Calculated properties

Task: estimate the r2SCAN+rVV10 result for NbHf3O in Pm-3m.
Answer: formation enthalpy -1.1 eV per atom

Task: estimate the DD-r2SCANH with spin-orbit coupling result for scheelite-type SrMoO4 in I41/a.
Answer: DD-r2SCANH minimum direct gap minus fundamental gap 0.00 eV

Q: What does r²SCAN give for Ca2Cs3I2Cl5 in I4/mmm?
A: The net magnetic moment μ is 0.0 μB/atom.

Q: What does r2SCAN, against HSE06's band edges give for interstitial Cu in wolframite-type GaTaO4 in P2/c?
A: The donor level below the CBM is 0.57 eV and the ionisation energy of the defect's deepest level with respect to the closer band edge is 2.23 eV.

Task: estimate the r²SCAN result for Sr3Rh8B6 in Fmmm.
Answer: elastic shear modulus 93 GPa and modulus of elasticity in tension 237 GPa

Task: estimate the r²SCAN result for Sc2Sr2Ge2O in I4/mmm.
Answer: V/N 23 A^3/atom

Q: What does r2SCANh give for Au8Sc7NbS16 in C2/m?
A: The V/N is 23 A^3/atom.

Task: estimate the r2SCAN+rVV10 result for CdNd2Sb4 (112) in P-4m2.
Answer: work function φ 4.5 eV